formula; case; theory; remark; result
the fcc Cu(111) / Ca-terminated CrB-type CaSi(010) junction; listed from the bottom up, matched at 6:2 surface cells, strained by up to 1.9%, close-packed rows parallel; DFT (r2SCAN); "an idealized interface; a lower structure may exist"; "interlayer spacing (between the lower Cu and the upper CaSi) 1.33 Å; shortest Cu-Si distance (between the lower Cu and the upper CaSi) 2.28 Å; shortest Cu-Ca distance (between the lower Cu and the upper CaSi) 2.75 Å"
the N-terminated rock-salt TaN(111) / fcc Rh(111) junction; listed from the bottom up, matched at 3:4 surface cells, strained by up to 0.1%, each crystal's close-packed rows turned from the last one's by 30°; DFT (r2SCAN); "an idealized interface; a lower structure may exist"; "interlayer spacing (between the lower TaN and the upper Rh) 1.96 Å; shortest N-Rh distance (between the lower TaN and the upper Rh) 2.06 Å; shortest Ta-Rh distance (between the lower TaN and the upper Rh) 2.84 Å"
Ti-terminated rock-salt TiN(111) / CsCl-type RuAl(110) junction; bottom-up sequence, lattice matching 10:6 (surface cells), largest strain 1.2%, in-plane rotation of close-packed rows 19° per successive crystal; DFT (r2SCAN); an idealized interface; "interlayer spacing (between the lower TiN and the upper RuAl) 2.30 Å; shortest N-Al distance (between the lower TiN and the upper RuAl) 3.63 Å; shortest N-Ru distance (between the lower TiN and the upper RuAl) 3.40 Å; shortest Ti-Al distance (between the lower TiN and the upper RuAl) 2.62 Å; shortest Ti-Ru distance (between the lower TiN and the upper RuAl) 2.32 Å"
the bcc W(110) / one sheet of 2H-MoS2 / bcc W(110) junction; listed from the bottom up, matched at 6:5:6 surface cells, strained by up to 1.2%, each crystal's close-packed rows turned from the last one's by 19° then 19°, taking the sheet's zigzag rows; r2SCAN+rVV10; an idealized interface; "interlayer spacing (between the 2H-MoS2 and the upper W) 2.21 Å; shortest S-W distance (between the 2H-MoS2 and the upper W) 2.42 Å; shortest Mo-W distance (between the 2H-MoS2 and the upper W) 3.74 Å"
MnP-type PtSi(010) / Ta-terminated rock-salt TaN(111) (7 atomic planes) / MnP-type PtSi(010) junction; bottom-up layer order, 1:4:1 surface meshes in the common cell, largest strain 2.9%, in-plane misorientation of close-packed rows 15° between layers 1 and 2 and 15° between layers 2 and 3; DFT (r2SCAN); "an idealized interface; a layer is distorted or partly rebuilt"; "interlayer spacing (between the lower PtSi and the TaN) 2.19 Å; shortest Si-N distance (between the lower PtSi and the TaN) 3.29 Å; shortest Si-Ta distance (between the lower PtSi and the TaN) 2.59 Å; shortest Pt-N distance (between the lower PtSi and the TaN) 3.48 Å; shortest Pt-Ta distance (between the lower PtSi and the TaN) 2.67 Å"
(0001) hcp Ru/(110) bcc Mo heterojunction; bottom-up sequence, lattice matching 15:14 (surface cells), largest strain 1.4%, in-plane rotation of close-packed rows 11° per successive crystal; DFT (r2SCAN); an idealized interface; "interlayer spacing (between the lower Ru and the upper Mo) 2.27 Å; shortest Ru-Mo distance (between the lower Ru and the upper Mo) 2.44 Å"
fcc Al(111)/hcp Ru(0001)/fcc Al(111) junction with 4 atomic layers of Ru; bottom → top, strain ε_max = 3%, 0° between close-packed rows, aligned leads; DFT (r2SCAN); an idealized interface; "interlayer spacing (between the lower Al and the Ru) 2.02 Å; shortest Al-Ru distance (between the lower Al and the Ru) 2.58 Å"
Rh(001)/Ir(001) interface between fcc Rh and fcc Ir; bottom-up, ≤ 0.6% lattice strain, aligned close-packed directions; DFT (r2SCAN); an idealized interface; "interlayer spacing (between the lower Rh and the upper Ir) 1.90 Å; shortest Rh-Ir distance (between the lower Rh and the upper Ir) 2.70 Å"
junction of two (111)-oriented face-centered cubic aluminum crystals separated by 4 atomic planes of (110)-oriented body-centered cubic tantalum; bottom-to-top order, 6:5:6 commensurate interface supercell (surface cells per layer), max. strain 3.1%, layer-to-layer twist of close-packed rows 19°, then 19°, top electrode twinned with respect to the bottom one; DFT (r2SCAN); an idealized interface; "interlayer spacing (between the Ta and the upper Al) 2.15 Å; shortest Ta-Al distance (between the Ta and the upper Al) 2.72 Å"
hcp Ru(0001) / Ti-terminated Mn5Si3-type Ti5Si3(10-10) junction; bottom-up sequence, lattice matching 17:3 (surface cells), largest strain 2.5%, in-plane rotation of close-packed rows 13° per successive crystal; DFT (r2SCAN); an idealized interface; "interlayer spacing (between the lower Ru and the upper Ti5Si3) 2.08 Å; shortest Ru-Si distance (between the lower Ru and the upper Ti5Si3) 2.50 Å; shortest Ru-Ti distance (between the lower Ru and the upper Ti5Si3) 2.30 Å"
BCC Mo(110)/BCC Mo(110) contact with a cubic (B1) TiN(001) interlayer 4 atomic layers thick; bottom-up layer order, 7:5:7 surface meshes in the common cell, largest strain 2.6%, in-plane misorientation of close-packed rows 9° between layers 1 and 2 and 9° between layers 2 and 3; DFT (r2SCAN); an idealized interface; "interlayer spacing (between the lower Mo and the TiN) 2.13 Å; shortest Mo-N distance (between the lower Mo and the TiN) 2.12 Å; shortest Mo-Ti distance (between the lower Mo and the TiN) 2.55 Å"
rock-salt TiN(001) / hcp Ru(0001) junction; bottom-up sequence, lattice matching 11:16 (surface cells), largest strain 1.5%, in-plane rotation of close-packed rows 4° per successive crystal; DFT (r2SCAN); "an idealized interface; a lower structure may exist"; "interlayer spacing (between the lower TiN and the upper Ru) 2.25 Å; shortest N-Ru distance (between the lower TiN and the upper Ru) 2.17 Å; shortest Ti-Ru distance (between the lower TiN and the upper Ru) 2.44 Å"
Nb(110)–Rh(111) contact (bcc Nb, fcc Rh); bottom-up sequence, lattice matching 9:11 (surface cells), largest strain 0.3%, in-plane rotation of close-packed rows 5° per successive crystal; DFT (r2SCAN); an idealized interface; "interlayer spacing (between the lower Nb and the upper Rh) 2.23 Å; shortest Nb-Rh distance (between the lower Nb and the upper Rh) 2.63 Å"
Ir/TiN/Ir sandwich with fcc (111) metal and a 4-plane B1 TiN(001) interlayer; layers named in order from the bottom, domain matching 16:11:16 in surface cells, strain within 2.4%, close-packed rows offset in azimuth by 4° then 4° relative to the preceding layer, two leads crystallographically aligned; DFT (r2SCAN); "an idealized interface; a lower structure may exist"; "interlayer spacing (between the TiN and the upper Ir) 1.93 Å; shortest N-Ir distance (between the TiN and the upper Ir) 2.00 Å; shortest Ti-Ir distance (between the TiN and the upper Ir) 2.66 Å"
Al-terminated θ-CuAl2(110) / 4 atomic planes of rock-salt TiN(001) / Al-terminated θ-CuAl2(110) junction; bottom-up layer order, 5:12:5 surface meshes in the common cell, largest strain 2.8%, in-plane misorientation of close-packed rows 16° between layers 1 and 2 and 16° between layers 2 and 3; DFT (r2SCAN); "an idealized interface; a lower structure may exist"; "interlayer spacing (between the lower CuAl2 and the TiN) 2.07 Å; shortest Al-N distance (between the lower CuAl2 and the TiN) 1.89 Å; shortest Al-Ti distance (between the lower CuAl2 and the TiN) 2.74 Å; shortest Cu-N distance (between the lower CuAl2 and the TiN) 1.95 Å; shortest Cu-Ti distance (between the lower CuAl2 and the TiN) 2.59 Å"
fcc Cu(111) / D513 Ni2Al3(11-20) junction; listed bottom to top, 12:2 surface-cell match, strain ≤ 2.8%, close-packed rows parallel; DFT (r2SCAN); an idealized interface; "interlayer spacing (between the lower Cu and the upper Ni2Al3) 2.07 Å; shortest Cu-Al distance (between the lower Cu and the upper Ni2Al3) 2.42 Å; shortest Cu-Ni distance (between the lower Cu and the upper Ni2Al3) 2.44 Å"
the fcc Cu(111) / 4 atomic planes of rock-salt HfN(001) / fcc Cu(111) junction; listed from the bottom up, matched at 15:8:15 surface cells, strained by up to 1.8%, close-packed rows parallel, the two leads aligned; DFT (r2SCAN); an idealized interface; "interlayer spacing (between the lower Cu and the HfN) 2.64 Å; shortest Cu-N distance (between the lower Cu and the HfN) 2.35 Å; shortest Cu-Hf distance (between the lower Cu and the HfN) 2.69 Å"
L12 Al3Sc(111) / 11 atomic planes of Ta-terminated rock-salt TaN(111) / L12 Al3Sc(111) junction; bottom-to-top order, 4:13:4 commensurate interface supercell (surface cells per layer), max. strain 2.1%, layer-to-layer twist of close-packed rows 14°, then 14°, top electrode twinned with respect to the bottom one; DFT (r2SCAN); an idealized interface; "interlayer spacing (between the TaN and the upper Al3Sc) 2.40 Å; shortest N-Al distance (between the TaN and the upper Al3Sc) 3.58 Å; shortest N-Sc distance (between the TaN and the upper Al3Sc) 3.78 Å; shortest Ta-Al distance (between the TaN and the upper Al3Sc) 2.65 Å; shortest Ta-Sc distance (between the TaN and the upper Al3Sc) 2.85 Å"
the fcc Ir(111) / 7 atomic planes of bcc W(110) / fcc Ir(111) junction; listed from the bottom up, matched at 15:14:15 surface cells, strained by up to 1.8%, each crystal's close-packed rows turned from the last one's by 11° then 11°, the two leads twinned; DFT (r2SCAN); an idealized interface; "interlayer spacing (between the lower Ir and the W) 2.29 Å; shortest Ir-W distance (between the lower Ir and the W) 2.49 Å"
the C40 NbSi2(0001) / 4 atomic planes of hcp Ru(0001) / C40 NbSi2(0001) junction; listed from the bottom up, matched at 1:3:1 surface cells, strained by up to 1.6%, close-packed rows parallel; DFT (r2SCAN); an idealized interface; "interlayer spacing (between the lower NbSi2 and the Ru) 2.11 Å; shortest Si-Ru distance (between the lower NbSi2 and the Ru) 2.37 Å; shortest Nb-Ru distance (between the lower NbSi2 and the Ru) 2.67 Å"
the bcc W(110) / C40 TaSi2(0001) junction; listed from the bottom up, matched at 11:4 surface cells, strained by up to 1.9%, each crystal's close-packed rows turned from the last one's by 11°; DFT (r2SCAN); an idealized interface; "interlayer spacing (between the lower W and the upper TaSi2) 2.30 Å; shortest W-Si distance (between the lower W and the upper TaSi2) 2.47 Å; shortest W-Ta distance (between the lower W and the upper TaSi2) 2.67 Å"
TaN(111)/Ir(111) contact (Ta-terminated rock-salt TaN, fcc Ir); bottom-up sequence, lattice matching 3:4 (surface cells), largest strain 0.5%, in-plane rotation of close-packed rows 30° per successive crystal; DFT (r2SCAN); an idealized interface; "interlayer spacing (between the lower TaN and the upper Ir) 2.22 Å; shortest N-Ir distance (between the lower TaN and the upper Ir) 3.57 Å; shortest Ta-Ir distance (between the lower TaN and the upper Ir) 2.47 Å"
C54 TiSi2(001) / Si-terminated fluorite NiSi2(111) junction; named from the bottom of the stack upward, surface meshes matched 7:12, strained up to 2.5% to fit, 18° angle between close-packed rows of adjacent crystals, a and c taken as the shortest and longest axes; DFT (r2SCAN); an idealized interface; "interlayer spacing (between the lower TiSi2 and the upper NiSi2) 2.07 Å; shortest Si-Si distance (between the lower TiSi2 and the upper NiSi2) 2.31 Å; shortest Si-Ni distance (between the lower TiSi2 and the upper NiSi2) 2.60 Å; shortest Ti-Si distance (between the lower TiSi2 and the upper NiSi2) 2.45 Å; shortest Ti-Ni distance (between the lower TiSi2 and the upper NiSi2) 2.90 Å"
fcc Cu(111) / 11 atomic planes of Ta-terminated WC-type TaN(0001) / fcc Cu(111) junction; layers named in order from the bottom, domain matching 4:3:4 in surface cells, strain within 0.4%, close-packed rows offset in azimuth by 30° then 30° relative to the preceding layer, two leads crystallographically aligned; DFT (r2SCAN); an idealized interface; "interlayer spacing (between the lower Cu and the TaN) 2.30 Å; shortest Cu-N distance (between the lower Cu and the TaN) 3.83 Å; shortest Cu-Ta distance (between the lower Cu and the TaN) 2.54 Å"
Mo2N (fcc metal with ordered N in half of its octahedral holes)(001) / bcc W(110) junction; bottom-up sequence, lattice matching 3:8 (surface cells), largest strain 2.7%, in-plane rotation of close-packed rows 8° per successive crystal; DFT (r2SCAN); an idealized interface; "interlayer spacing (between the lower Mo2N and the upper W) 2.50 Å; shortest N-W distance (between the lower Mo2N and the upper W) 2.10 Å; shortest Mo-W distance (between the lower Mo2N and the upper W) 2.58 Å"
fcc Cu(111) / Pd3Si-terminated Fe2P-type Pd2Si(0001) junction; bottom-up sequence, lattice matching 7:1 (surface cells), largest strain 1.7%, in-plane rotation of close-packed rows 10° per successive crystal; DFT (r2SCAN); an idealized interface; "interlayer spacing (between the lower Cu and the upper Pd2Si) 2.11 Å; shortest Cu-Si distance (between the lower Cu and the upper Pd2Si) 2.46 Å; shortest Cu-Pd distance (between the lower Cu and the upper Pd2Si) 2.54 Å"
stack of C11b MoSi2(110) (bottom), 7 atomic layers of N-terminated rocksalt TaN(111) (middle) and C11b MoSi2(110) (top); bottom-up layer order, 3:7:3 surface meshes in the common cell, largest strain 3.3%, in-plane misorientation of close-packed rows 19° between layers 1 and 2 and 19° between layers 2 and 3; DFT (r2SCAN); an idealized interface; "interlayer spacing (between the lower MoSi2 and the TaN) 1.93 Å; shortest Si-N distance (between the lower MoSi2 and the TaN) 1.83 Å; shortest Si-Ta distance (between the lower MoSi2 and the TaN) 2.90 Å; shortest Mo-N distance (between the lower MoSi2 and the TaN) 2.21 Å; shortest Mo-Ta distance (between the lower MoSi2 and the TaN) 2.88 Å"
the fcc Cu(111) / Si-terminated fluorite CoSi2(111) junction; listed from the bottom up, matched at 7:3 surface cells, strained by up to 1.4%, each crystal's close-packed rows turned from the last one's by 11°; DFT (r2SCAN); an idealized interface; "interlayer spacing (between the lower Cu and the upper CoSi2) 1.95 Å; shortest Cu-Si distance (between the lower Cu and the upper CoSi2) 2.27 Å; shortest Cu-Co distance (between the lower Cu and the upper CoSi2) 2.53 Å"
the MnP-type PtSi(010) / 4 atomic planes of hcp Ru(0001) / MnP-type PtSi(010) junction; listed from the bottom up, matched at 3:16:3 surface cells, strained by up to 3.1%, each crystal's close-packed rows turned from the last one's by 8° then 8°; DFT (r2SCAN); "an idealized interface; a lower structure may exist"; "interlayer spacing (between the lower PtSi and the Ru) 2.16 Å; shortest Si-Ru distance (between the lower PtSi and the Ru) 2.36 Å; shortest Pt-Ru distance (between the lower PtSi and the Ru) 2.63 Å"
D023 Al3Zr(114) / 7 atomic planes of N-terminated rock-salt TiN(111) / D023 Al3Zr(114) junction; stack order bottom-up, domain matching of 1:8:1 surface cells, strains within 3.6%, close-packed directions coincident, electrodes aligned; DFT (r2SCAN); an idealized interface; "interlayer spacing (between the TiN and the upper Al3Zr) 1.19 Å; shortest N-Al distance (between the TiN and the upper Al3Zr) 1.98 Å; shortest N-Zr distance (between the TiN and the upper Al3Zr) 2.21 Å; shortest Ti-Al distance (between the TiN and the upper Al3Zr) 2.95 Å; shortest Ti-Zr distance (between the TiN and the upper Al3Zr) 3.11 Å"
Os2Al3-type Ru2Al3(110) / Ta-terminated rock-salt TaN(111) (7 atomic planes) / Os2Al3-type Ru2Al3(110) junction; bottom-up layer order, 4:15:4 surface meshes in the common cell, largest strain 3.2%, in-plane misorientation of close-packed rows 11° between layers 1 and 2 and 11° between layers 2 and 3; DFT (r2SCAN); an idealized interface; "interlayer spacing (between the lower Ru2Al3 and the TaN) 2.35 Å; shortest Al-N distance (between the lower Ru2Al3 and the TaN) 3.53 Å; shortest Al-Ta distance (between the lower Ru2Al3 and the TaN) 2.57 Å; shortest Ru-N distance (between the lower Ru2Al3 and the TaN) 3.54 Å; shortest Ru-Ta distance (between the lower Ru2Al3 and the TaN) 2.48 Å"
CsCl-type NiAl(110) / 4 atomic planes of hcp Ru(0001) / CsCl-type NiAl(110) junction; listed bottom to top, 7:13:7 surface-cell match, strain ≤ 1.4%, close-packed rows parallel; DFT (r2SCAN); an idealized interface; "interlayer spacing (between the lower NiAl and the Ru) 2.19 Å; shortest Al-Ru distance (between the lower NiAl and the Ru) 2.54 Å; shortest Ni-Ru distance (between the lower NiAl and the Ru) 2.55 Å"